ordered Mg0.25Zn0.75I2 (space group P-3m1) by rev-vdW-DF2 -> hole mass (harmonic mean over directions) 0.628 m_e, shear modulus (Hill average) 9.78 GPa, Young's modulus (Hill average) 25.21 GPa, elastic constant C11 50.40 GPa, elastic constant C12 20.84 GPa, elastic constant C13 7.31 GPa
N4NbO2Sc2Ta (space group Amm2) by r2SCAN meta-GGA (remark: doubtful) -> hole mass (harmonic mean over directions) 0.596 m_e
CPbSSi (space group R3m), 2D sheet, thickness of 2 layers by PBE+D3(BJ) -> hole mass (harmonic mean over directions) 0.457 m_e
Cl2Cs2I4Sn (space group I4/mmm) by DFT (PBE) (remark: doubtful) -> hole mass (harmonic mean over directions) 0.876 m_e
As4Cs3O8Rb (space group Pm) by r2SCAN meta-GGA (remark: doubtful) -> hole mass (harmonic mean over directions) 4.042 m_e
Ga3In3Se5Te (space group Cm), 2D sheet, thickness of 2 layers by r2SCAN+D3(BJ) -> hole mass (harmonic mean over directions) 3.551 m_e
Al4P2AsSb (space group Pmm2) by BLYP (remark: doubtful) -> hole mass (harmonic mean over directions) 0.397 m_e
ordered Mg0.5Zn0.5Cl2 (space group P2/m), 2D sheet, thickness of 2 layers by GLLB-SC -> hole mass (harmonic mean over directions) 1.195 m_e
MgZnF4 (space group I41md) by r2SCAN meta-GGA (remark: doubtful) -> hole mass (harmonic mean over directions) 2.954 m_e
MgTaVO6 (space group Amm2) by DFT (PBEsol) (remark: doubtful) -> hole mass (harmonic mean over directions) 3.488 m_e
Cd6SSe4Te (space group Cm) by DFT (PBEsol) -> hole mass (harmonic mean over directions) 0.166 m_e, energy of mixing from Cd3SSe2 and Cd3TeSe2 in the Cm structure 1.060 meV/atom
Pt2S2Se4Sn (space group C2), 2D sheet, 1 ML by DFT (PBEsol) -> hole mass (harmonic mean over directions) 0.954 m_e